{"compound": "In2GaAs3", "space_group": "#119", "system": "-1.2% biaxial strain in the (001) plane", "method": "PBE+D4", "V/N [Å³/atom]": 26}
{"compound": "CdI2-type ferrous bromide", "method": "rev-vdW-DF2", "DOS within ~0.2 eV of EF [states/eV per atom]": 0.943, "⟨vF⟩ [10⁵ m/s]": 1.234, "electron spin polarization in an energy window around EF [%]": -100, "G_Hill [GPa]": 12.81, "modulus of elasticity (Hill average) [GPa]": 32.61, "elastic constant C11 [GPa]": 65.85}